## hexagonal AsBr2KSn2(11-20) surface in P-6m2, 6.3 Å thick film
HSE06 results
computed lowest direct band-gap energy E$_{dir}$: 0.695 eV

## Bi3Sb2AsSe3Te6, sheet
HSEsol results
computed energy gap: 1.0 eV

## Ge$_{5}$C$_{3}$ in P$\bar{4}$3m
PBE results
cell volume per atom: 15 Å^3/atom

## In$_{2}$Al$_{2}$PAs$_{3}$ in Cm, (010) surface, 4.1 Å film
HSE06@PBE results
computed lowest direct band-gap energy E$_{dir}$: 2.648 eV